substitutional Ti on the Hf site in the TiN(001)/m-HfO₂(010)/TiN(001) metal–insulator–metal stack, 10.6 angstrom from the electrode's outer atomic plane at interface no. 1, inside monoclinic HfO₂, bonding partners 7 O, 9.4×10¹³ per square centimetre; HSE (remark: one site in one model; a hybrid's energy for a metal is a doubtful reference; not checked against measurements); formation energy at the electrode's Fermi level (against hcp Ti and hcp Hf): 0.85 eV
amorphous In-Ga-Zn-O (In:Ga:Zn = 1:1:2), O atom (bonded to 1 In, 1 Ga and 2 Zn at 1.91 to 2.12 Å), quenched sample no. 3, free of defects; r²SCAN (remark: such values missed their lab check; a learned potential made the glass); ¹⁷O QCC (C_Q): 2.23 MHz; quadrupolar asymmetry parameter η_Q: 0.63
electron attachment to an isolated As(OH)₂ molecule with dissociation into neutral As(OH) and the OH⁻ anion; PBE0-D3(BJ)//ωB97X-D3(BJ) (remark: not checked against measurements); thermochemical onset at 0 K: 1.88 eV
isolated neutral Ar–Ga diatomic system, energetically lowest electronic state obtained; scalar-relativistic r2SCAN; energy of the highest occupied orbital at an internuclear distance of 1.1 Å: -2.47 eV; energy of the highest occupied orbital at an internuclear distance of 1.2 Å: -2.49 eV; energy of the highest occupied orbital at an internuclear distance of 1.3 Å: -2.51 eV; energy of the highest occupied orbital at an internuclear distance of 1.4 Å: -2.54 eV; energy of the highest occupied orbital at an internuclear distance of 1.5 Å: -2.56 eV; energy of the highest occupied orbital at an internuclear distance of 1.6 Å: -2.59 eV
HfSi(111) surface (Pnma, orthorhombic), outer planes as cut: Hf/Si/Hf/Hf at depths of 0.0/0.1/0.4/0.7 Å, axes: 6.9 × 3.8 × 5.2 Å; optB88-vdW//rev-vdW-DF2 (remark: not checked against measurements); work function Φ: 4.17 eV
w-Al₀.₈₃Sc₀.₁₇N:Lu with Lu at 12.5% of cation sites, zero external stress, random alloy modelled by one Al₃₄Sc₈Lu₆N₄₈ SQS; DFT-LDA (remark: the same calculation in r2SCAN+rVV10 missed its lab check); in-plane optical dielectric constant (perpendicular to c): 5.27; out-of-plane optical dielectric constant (parallel to c): 5.56
a-SiN:H with 20 at.% H (Si₄₄N₆₂H₂₆ model), reaction Si-H + CH3OH → Si-OCH3 + H2 of one molecule with one Si-H bond, at the bond giving the lowest saddle point located; rev-vdW-DF2 on r2SCAN+rVV10 geometries (remark: barely checked against measurements; the glass is a bond-switching model; probably about 0.2 eV too low, to judge by coupled cluster on molecules); activation energy E_a from the lowest-energy pre-reaction state at the bond: 1.53 eV
a-SiO₂ with a surface OH coverage of 4.1 per nm², reaction Ru(dmbd)(CO)3 → Ru(dmbd)(CO)2* + CO (Ru(dmbd)(CO)3 = tricarbonyl(2,3-dimethylbutadiene)ruthenium) at a full inhibitor layer of butylphosphonic acid (bound by BuPO3H2 + OH* → PC4H10O3* + H2O; 3.4 per nm²), 1.45 nm² slab cell, gas phase at 10 Pa; transition-state theory on r2SCAN+rVV10 (remark: not checked against measurements; from a constrained structure, not a true saddle; one patch of a glass that a learned potential made; the slab has a lower form; with estimated vibrations); log10 of the forward prefactor in s⁻¹ at 250 °C, with the adsorbed state as the initial state: 13.6; log10[k(250 °C)/s⁻¹] for the adsorbed precursor state reacting: -34.7
monoclinic (P21/c) ZrO2 with Tb on 6.25% of the cation sites and compensating vacancies on 1.56% of the O sites, stress-free, one quasi-random Zr30Tb2O63 cell; GGA-PBEsol (remark: not checked against measurements; 4f levels left out); computed VBM–CBM gap (counting any defect levels): 3.63 eV
a free-standing (112) film of 6 cation layers cut from anatase (I41/amd) TiO2, with 2 H2O taken up on each face per 29 Å² cell; HSE06 on r2SCAN+rVV10 geometries (remark: this method missed its lab check; sensitive to the arrangement of H; the k-mesh can miss a band edge); E_vac − E_VBM(bulk) averaged over both surfaces: 7.31 eV
gaseous CHF2CHF2, name: 1,1,2,2-tetrafluoroethane; CCSD(T)//ωB97X-D3(BJ); IE_v: 13.09 eV; adiabatic ionisation potential (AIP): 11.69 eV
the aqueous cleavage of the B-O bond of B(OH)2-OSi(OH)3 (a cluster model of borosilicate glass) by HF2⁻ with NH4⁺, 3 further explicit waters, etchant at 1 mol/L, its parts already together, associative path; B3LYP-D4/C-PCM (remark: this method missed its lab check); Gibbs energy change at 25 °C on going from the structure at the foot of the ωB97M-V barrier to the one at its top: 28.5 kJ mol⁻¹